SevenNet-l3i5 (machine-learned potential) predicts that Ba2SrPbPt2O6 (space group Cm, #8) (-1.6% biaxial strain in the (010) plane) has an energy relative to the unstrained structure of 5.021 meV per atom and a mean in-plane stress σ∥ (positive = tensile) of -2.995 GPa. PET-OMAD-S (machine-learned potential) predicts that In3Ga2N4As (space group R3m, #160) (+2.25% uniaxial strain along [0001]) has an energy relative to the unstrained structure of 4.578 meV per atom and an applied uniaxial stress (σ > 0 for tension) of 4.088 GPa. PBEsol+D3 gives Bi2O2Se (space group I4/mmm, #139) (+1.5% biaxial strain in the (110) plane) an energy relative to the unstrained structure of 4.230 meV per atom and a mean in-plane stress σ∥ (positive = tensile) of 2.381 GPa. PBEsol+D3(BJ) gives ZnCdSn3O8 (space group Cm, #8) (+0.5% uniaxial strain along [010]) an energy relative to the unstrained structure of 0.229 meV per atom and an applied uniaxial stress (σ > 0 for tension) of 1.115 GPa. r²SCAN predicts that MgZn4SeTe4 (space group Imm2, #44) (-2.4% uniaxial strain along [001]) has an energy relative to the unstrained structure of 1.996 meV per atom and an applied uniaxial stress (σ > 0 for tension) of -0.913 GPa. rVV10 predicts that Nb2O2IBr3 (space group P1, #1) (+3% uniaxial strain along [010], other dimensions held) has an energy relative to the unstrained structure of 6.303 meV per atom and an applied uniaxial stress (σ > 0 for tension) of 2.700 GPa. r²SCAN predicts that K2YO6I (space group Fm-3m, #225) (+2% biaxial strain in the (001) plane) has an energy relative to the unstrained structure of 9.916 meV per atom and a mean in-plane stress σ∥ (positive = tensile) of 5.404 GPa. MACE-MPA-0+D3(BJ) (machine-learned potential) gives ZnGa2SeSTe2 (space group P1) (-1% biaxial strain in the (100) plane) an energy relative to the unstrained structure of 1.197 meV per atom and a mean in-plane stress σ∥ (positive = tensile) of -0.747 GPa. LDA predicts that trigonal Se (+3.38% shear strain between [0001] and [1-100]) (remark: doubtful: it relaxed to a cell whose proportions differ from the given one's by over 8%) has an energy relative to the unstrained structure of 4.175 meV per atom and a shear component of the stress tensor of 1.798 GPa. r2SCAN+D3(BJ)-ATM gives In5GaAs3PSb2 (space group P1) (+2.4% biaxial strain in the (010) plane, other dimensions held) an energy relative to the unstrained structure of 11.90 meV per atom and a mean in-plane stress σ∥ (positive = tensile) of 2.643 GPa. r²SCAN predicts that InAl2N3 (space group P3m1, #156) (+2% uniaxial strain along [0001], other dimensions held) has an energy relative to the unstrained structure of 5.787 meV per atom and an applied uniaxial stress (σ > 0 for tension) of 7.864 GPa. PBEsol gives wurtzite BP (space group P63mc) (+0.8% uniaxial strain along [11-20]) an energy relative to the unstrained structure of 0.897 meV per atom and an applied uniaxial stress (σ > 0 for tension) of 3.146 GPa.